Within BEEF-vdW, the (001) face of orthorhombic Mg2YAu in Cmcm (12.0 Å thick film) (remark: doubtful: it includes the strain energy of another functional's geometry) is found to have a surface energy of 1.0 J/m2.
Within SevenNet-0 (machine-learned potential), the (010) face of monoclinic Sc4S5Se in C2/m (3.7 Å thick film) is found to have a surface energy of 0.6 J/m2.